Calculated properties

PBE+rVV10L gives a (110) surface slab of sodium chloride (about 8 Å thick) a conduction band minimum below the vacuum level of 2.13 eV.
LDA predicts that a neutral vacant Sb site (site 2 of 2) in GST124 in R3m, No. 160 (28-atom cell, from the pure elements) (remark: doubtful: it includes the strain energy of another functional's geometry) has a defect formation energy of 1.35 eV.
HSE06@PBE predicts that the (100) face of low cristobalite (silica) (5.0 Å film) has a calculated energy gap of 7.62 eV. In experiments on bulk SiO2 (phase not stated), the band gap is 9.0 eV (indirect).
GGA-PBEsol gives a (110) surface slab of CoPt (about 11 Å thick, with Al for the outermost Pt) (remark: doubtful) a spin polarization P close to the Fermi level of -69.51 %.
mBJ predicts that YInGa₂O₆ in R3, No. 146 has a calculated width of the largest electronic gap close to EF of 4.105 eV and a calculated highest occupied to lowest unoccupied eigenvalue gap of 4.105 eV.
PW91 gives the (110) WGeSi surface in I4mm, No. 107 (11.5 Å film) (remark: doubtful: it includes the strain energy of another functional's geometry) a surface energy γ of 1.89 J/m^2.
GGA-PBEsol predicts that the (010) surface of InTe in C2/m (8.9 Å film) has a mean nearest-neighbour (NN) spacing of 2.828 Å, a film thickness measured between the outermost atomic centers of 9.836 Å and a minimum interatomic distance of 2.804 Å.
GGA-PBE gives the (10-10) surface of delafossite PdCoO2 in R-3m (6.6 Å film) a surface energy γ of 1.79 J/m^2.
r²SCAN+rVV10 predicts that BiSbSe₃ in R3m, No. 160 has a calculated min. direct gap of 0.363 eV.
PBE+D3(BJ) gives a neutral vacant Ga site (site 1 of 2) in gamma-gallium selenide in R3m, No. 160 (28-atom cell) (remark: doubtful) a cell spin magnetic moment of 0.235 μ_B and a maximum site-projected spin moment of 0.028 μ_B.
GGA-PBEsol gives the (001) HfTa₂Ge₂Si₄ surface in C222, No. 21 (13.4 Å film) an average DOS within approximately ±0.2 eV of the Fermi level of 0.491 states/eV per atom.
r²SCAN predicts that the (110) Na₂HgO₂ surface in I4/mmm, No. 139 (9.8 Å film) (remark: doubtful: it includes the strain energy of another functional's geometry) has a surface energy γ of 0.34 J/m^2.